Computed values

alpha-quartz SiO2 in P3221, Al on Si's site next to interstitial F, charge +1, spin 1/2, about C1 symmetry, nucleus: F with 1 O at 1.41 Å, part of the defect, 2.98 Å from the atom with the most spin by DFT-HSE06 (remark: a lower, rearranged state exists; HSE06, which gave the structure, may spread the hole too far; in a test radical the isotropic part was over 25% off the all-electron value) -> isotropic ¹⁹F hyperfine coupling constant -4.29 MHz, anisotropic ¹⁹F hyperfine constant b (A∥ = a + 2b) 0.87 MHz